Computed values

Calculations on SrCaLaNbO6 (space group Pc, #7) with HSE06 yield a theoretical least direct gap of 5.27 eV.

Calculations on a ScZn11Al(021) slab (space group C2/m, #12) with r²SCAN yield a surface energy of 1.0 J/m2.

With r²SCAN, we obtain for a NbCuSi(111) slab (space group P4/nmm, #129) a surface energy of 1.9 J/m2.

Calculations on CaC2S2O6F6 (space group R-3, #148) with r2SCAN+U, scaled to measurement yield an energy of Mn²⁺'s emission from r2SCAN+U of 2.05 eV.